{"formula": "triclinic Ag2PdRuF8", "sg": "P-1", "xc": "r2SCAN shifted to the HSE06 gap", "refractive index at 589 nm (at 42° from a)": 1.88, "refractive index at 589 nm (at 12° from c)": 2.25, "refractive index at 589 nm (at 43° from b)": 2.33}
{"formula": "monoclinic Sr2LaYSe4", "sg": "P2/m", "xc": "HSE06", "calculated band gap [eV]": 0.00}
{"formula": "rhombohedral RbHoO2", "sg": "R-3m", "xc": "r2SCAN", "remark": "4f levels left out", "gap slope with pressure [meV/GPa]": 9.5, "calculated gap slope with log volume [eV]": -0.86, "calculated least direct gap slope with log volume [eV]": -0.23, "hydrostatic bulk modulus [GPa]": 90.4}
{"formula": "cubic ScRh2Ga", "sg": "Fm-3m", "xc": "r2SCAN", "unscreened plasma energy of free electrons [eV]": 3.02, "lowest plasmon [eV]": 14.34, "plasmonic quality −ε1/ε2 at 633 nm": 0.09, "sunlight absorbed by an opaque piece [%]": 46, "daylight through a 10 nm film [%]": 33, "mean interband ε2 from 800 to 2500 nm": 37}